First-principles data

rutile SnO2 (space group P42/mnm), In on Sn's site by r2SCAN with HSE06 band edges + a polaron self-interaction correction (remark: such peaks were too low in GaN; this method missed its lab check on levels) => luminescence peak if a centre of charge 0 captures an electron radiatively 0.98 eV
polar orthorhombic ZrO2 (space group Pca2_1) with 3.12% of the cations replaced by Y and 3.12% by Nb, stress-free, one quasi-random Zr30YNbO64 cell, single domain, axis 1 the long one and 3 along the polarization as counted from fluorite by LDA (remark: not checked against measurements) => piezoelectric strain constant d33 -3.6 pm/V, piezoelectric strain constant d31 -1.0 pm/V, piezoelectric strain constant d32 -2.8 pm/V, piezoelectric strain constant d15 -2.1 pm/V, piezoelectric strain constant d24 9.3 pm/V, d33,f piezo coefficient of a clamped thin film (c-axis direction) -4.90 pm/V
Langmuir–Hinshelwood step HCOOH* + Cl* → HCOO* + HCl* on the (111) surface of Rh precovered with 6.0 Cl per nm², 1.01 nm² cell by optB88-vdW//rev-vdW-DF2 (remark: not checked against measurements) => ΔE_rxn (species adsorbed separately) 0.38 eV
aqueous reaction H2O + [Si(OH)3(OIn(OH)3)]⁻ → Si(OH)4 + [In(OH)4]⁻, undissociated molecules at 1 mol/L in pure water, no explicit solvent by LC-ωPBE-D3(BJ)/SMD//B3LYP-D4 (remark: checked against only a few measurements) => reaction free energy at 25 °C 22.3 kJ/mol
wurtzite GaN with Mg on 12.5% of the cation sites and Hf on 12.5% of the cation sites, stress-free, one quasi-random Ga36Mg6Hf6N48 cell by r2SCAN (remark: not checked against measurements) => a-axis length 3.262 angstrom, c 5.210 angstrom
reaction cyclo[CH(SiI3)CHCHCHCH]* → cyclo[CH(SiI2)CHCHCHCH]* + I* on Si-terminated C49-TiSi2(021) (axes a < c < b) by rev-vdW-DF2 (remark: not checked against measurements) => ΔE_rxn (species adsorbed separately) -1.12 eV
gallium nitride, Vac_N, charge +2, spin 1/2, about C3v symmetry, nucleus: N with 4 Ga at 1.90 to 1.97 Å, 1.9 Å from the atom with the most spin, mean of 3 alike by HSE06 (remark: this charge is never the stable one) => nitrogen-14 hyperfine interaction tensor eigenvalue closest to zero 3.13 MHz, ¹⁴N A-tensor eigenvalue of intermediate magnitude 3.17 MHz, largest-magnitude principal value of the ¹⁴N hyperfine tensor 7.45 MHz, core contribution to A_iso(¹⁴N) -1.28 MHz
4H-SiC(0001) with 1 ML of OH (one atop each surface Si), reaction OH* + aniline → NHPh* + H2O, 0.98 nm² cell, gas at 10 Pa by transition-state theory on HSE06-D3(BJ)//r2SCAN+rVV10 (remark: not checked against measurements; on the hexagonally stacked one of this polytype's two terraces; with estimated vibrations) => Arrhenius desorption energy E_des of the gaseous product, T = 250 °C 0.44 eV, lg(k_des/s⁻¹) for gaseous product desorption, T = 250 °C 12.2
Nb(110) with its terrace covered by 7.3 F per nm², etch step *NbOF + *F → NbOF2(g) (the Nb is an adatom, and takes F from the terrace), 1.23 nm² cell by r2SCAN+rVV10 (remark: not checked against measurements; the open-shell product is less sure) => overall barrier including desorption (largest rise from any state to a later one) 4.59 eV
Si(100)-(2×1):H with one H per dimer atom, reaction Si-H* + BuPO3H2 → Si-O2P(OH)Bu* + H2 (BuPO3H2 = butylphosphonic acid), 1.18 nm² cell, gas at 10 Pa by transition-state theory on r2SCAN+rVV10 (remark: this method missed its lab check on sticking probabilities) => common logarithm of the net per-site reaction rate in s⁻¹ at 150 °C, competition from other reactions ignored -4.0, common logarithm of the net per-site reaction rate in s⁻¹ at 250 °C, competition from other reactions ignored -3.8, common logarithm of the net per-site reaction rate in s⁻¹ at 350 °C, competition from other reactions ignored -3.6, common logarithm of the net per-site reaction rate in s⁻¹ at 450 °C, competition from other reactions ignored -3.5
reaction Co(iPr-amd)2* → Co(iPr-amd)* + iPr-amd* on Si-terminated CoSi2(111), iPr-amd: N,N'-diisopropylacetamidinate by harmonic transition-state theory on RPBE//rev-vdW-DF2 (remark: may be bound too weakly, as this method favours another spin; the barrier may be far too high, as the path may not begin at the reactant's lowest pose; DFT didn't follow the whole path; the reactant is unbound in this method, so this means little) => log10(kf/s⁻¹) at 200 °C 7.6, log10(kf/s⁻¹) at 300 °C 8.7, log10(kf/s⁻¹) at 400 °C 9.5
α-AlF3(01-12) at its fivefold-coordinated site, reaction Al* + 3 F* + CH3CN(g) → Al vacancy + AlF3(CH3CN)(g) at a top Al atom (originally bonded to 5 F), 1.92 nm² cell by HSE06-D3(BJ)//r2SCAN+rVV10 (remark: not checked against measurements) => ΔE_rxn per atom removed (overall reaction) 3.80 eV